At the HSE level, BaCu2RhF8 [C2/m, No. 12] shows a theoretical bandgap of 0.00 eV.
At the HSE level, CsBaZnBr5 [C2/c] shows a theoretical bandgap of 5.11 eV.
At the HSE level, CaCdSnO4 [Imma, No. 74] shows a theoretical bandgap of 2.99 eV.
According to HSE, PrAs2 [P21/c] (remark: 4f levels left out) has a theoretical bandgap of 0.29 eV.
At the HSE level, MgFeSnO4 [Imma, No. 74] shows a theoretical bandgap of 1.51 eV.
According to r2SCAN+U, Sr16Fe16O43 [P-1, No. 2] has a theoretical bandgap of 0.00 eV.
At the HSE level, Tc2O3Cl4 [C2/m, No. 12] shows a theoretical bandgap of 0.00 eV.
At the HSE level, Ba11Nb6S28 [P1] shows a theoretical bandgap of 1.25 eV.
At the HSE level, ordered K1.5Li0.5PaS3 [C2/m, No. 12] shows a theoretical bandgap of 2.21 eV.
According to r²SCAN, KCl2F8 [I422] has a theoretical bandgap of 0.00 eV.
According to HSE, PrNbO4 [C2/c] (remark: 4f levels left out) has a theoretical bandgap of 5.35 eV.
At the r²SCAN level, K2PuPd3H12 [R-3m, No. 166] shows a theoretical bandgap of 0.00 eV.
According to r2SCAN+rVV10, CsDyMnS3 [Cmcm, No. 63] (remark: 4f levels left out) has a theoretical bandgap of 2.07 eV.
At the HSE level, KTl(SH)2 [I4/m, No. 87] shows a theoretical bandgap of 2.74 eV.
At the r²SCAN level, KMgCl2F [P4/mmm, No. 123] shows a theoretical bandgap of 6.15 eV.
At the HSE level, YAsS [P4/nmm] shows a theoretical bandgap of 0.00 eV.
At the HSE level, Pd2SI2 [I41/amd, No. 141] shows a theoretical bandgap of 1.53 eV.
According to HSE, Au2InSb [R-3m] has a theoretical bandgap of 0.00 eV.
At the HSE level, CdIn2GeN4 [I-42m, No. 121] shows a theoretical bandgap of 1.15 eV.
At the HSE level, BaNiSn [P21/c, No. 14] shows a theoretical bandgap of 0.00 eV.
At the r2SCAN+U level, LiCuCoF6 [P42nm, No. 102] shows a theoretical bandgap of 0.60 eV.
At the HSE level, Mn3O2F6 [P-1, No. 2] shows a theoretical bandgap of 1.26 eV.
At the r²SCAN level, YAg2 [Imma, No. 74] shows a theoretical bandgap of 0.00 eV.
According to HSE, CoMn2(PO4)3 [P-1, No. 2] has a theoretical bandgap of 2.11 eV.
According to HSE, ZnGaON [Pmc21, No. 26] has a theoretical bandgap of 1.79 eV.
At the r2SCAN+rVV10 level, Na2Pb3USe6 [C2/m, No. 12] shows a theoretical bandgap of 0.88 eV.
At the HSE level, Ca2PdAs2 [C2/m, No. 12] shows a theoretical bandgap of 0.00 eV.
At the HSE level, C6H8AgIN2 [P-1] shows a theoretical bandgap of 3.43 eV.
At the HSE level, FrAgPaS3 [Cmcm, No. 63] shows a theoretical bandgap of 2.62 eV.
At the HSE level, SrNi3Ge2 [P63/mmc, No. 194] shows a theoretical bandgap of 0.00 eV.
At the r²SCAN level, ZnGa4Sn [C2/m, No. 12] shows a theoretical bandgap of 0.00 eV.
According to r²SCAN, YNi4As2 [R-3m, No. 166] has a theoretical bandgap of 0.00 eV.